{"formula": "β-Si3N4(0001) surface with 6.0 NH2/nm² and 6.0 NH/nm²", "case": "reaction N-SiH(NH2)(NMe2)* + NH3 → N-SiH(NH2)2* + HNMe2 (co-reactant's ligand exchange; following N-H* + SiH(NMe2)3 → N-SiH(NMe2)2* + HNMe2 and then N-SiH(NMe2)2* + NH3 → N-SiH(NH2)(NMe2)* + HNMe2; the grafted Si is bonded to one NH of the surface), calculated in a cell of 1.50 square nanometers", "xc": "HSE06-D3(BJ)//r²SCAN+rVV10 with a ωB97M-V cluster correction", "remark": "not checked against measurements", "reactant adsorption energy (negative if bound) [eV]": -0.34, "energy of reaction ΔE_r (reactants and products both separated) [eV]": 0.16, "reaction energy ΔE from non-interacting reactants to adsorbed products, desorption not included [eV]": -0.21, "energy required to desorb the gaseous product [eV]": 0.37}
{"formula": "F/Ge(110) at a coverage of one F on every top-layer Ge atom", "case": "etch step (*Ge)(*GeF)GeF2 + HF(g) → (*Ge)GeF3 + *GeHF (HF breaking the Ge-Ge chain bond; once the site has reacted with 1 F2), computational cell spanning 1.36 nm² in the surface plane", "xc": "HSE06-D3(BJ)//r²SCAN+rVV10 with a ωB97M-V cluster correction", "remark": "not checked against measurements", "reactant adsorption energy (negative if bound) [eV]": -0.40, "energy of the product state with respect to the non-interacting reactants [eV]": -0.48}
{"formula": "H-covered Si(100)-(2×1) at 1 ML (one H per dimer atom)", "case": "reaction Si-H* + VO(OiPr)3 → Si-VO(OiPr)2* + iPrOH (ligand exchange on a hydrogen-ended surface), cell cross-section 1.18 nm² parallel to the surface", "xc": "r²SCAN+rVV10", "remark": "not checked against measurements", "adsorption energy before reaction (negative if bound) [eV]": -0.66, "E_rxn (separated products vs. separated reactants) [eV]": 0.64, "reaction energy from separated reactants to separated products, best site found [eV]": 0.49, "product-complex energy relative to the separated reactants (products adsorbed, not yet desorbed) [eV]": 0.33, "ΔE_des of the gaseous product [eV]": 0.31}
{"formula": "hydroxylated α-cristobalite SiO2(101) (4.9 OH/nm², single silanols)", "case": "etch step (*NH)SiF3 + HCl(g) → *NH2 + SiClF3(g) (HCl breaking the last Si-N back bond), computational cell spanning 1.63 nm² in the surface plane", "xc": "rev-vdW-DF2//r²SCAN+rVV10", "remark": "not checked against measurements; the reference surface relaxed to a lower form", "reactant adsorption energy (negative if bound) [eV]": -0.39, "energy of reaction for infinitely separated reactants and products [eV]": -0.05, "adsorbed product complex energy with respect to the isolated reactants [eV]": -0.30, "E_des of the gaseous product [eV]": 0.25}
{"formula": "fluorinated anatase TiO2(001), with 4.7 terminal F per nm²", "case": "etch step *TiF + HF(g) → *TiF-F + H (on 1 O) (HF splitting its H-F bond), 1.28 nm² cell", "xc": "ωB97M-V//r²SCAN+rVV10", "remark": "not checked against measurements", "adsorption energy before reaction (negative if bound) [eV]": -0.54, "reaction energy ΔE_r from the isolated reactants to the product [eV]": -1.00}
{"formula": "a-Al2O3 with 7.2 OH/nm²", "case": "reaction O-H* + Si2Cl6 → O-Si(SiCl3)Cl2* + HCl (first ligand exchange; SiCl3 = trichlorosilyl), cell cross-section 1.11 nm² parallel to the surface", "xc": "HSE06-D3(BJ)//r²SCAN+rVV10", "remark": "not checked against measurements; one patch of a glass that a learned potential made; other bonds change too", "adsorption energy before reaction (negative if bound) [eV]": -1.58, "E_rxn (separated products vs. separated reactants) [eV]": -1.47, "product-complex energy relative to the separated reactants (products adsorbed, not yet desorbed) [eV]": -1.93, "ΔE_des of the gaseous product [eV]": 0.46}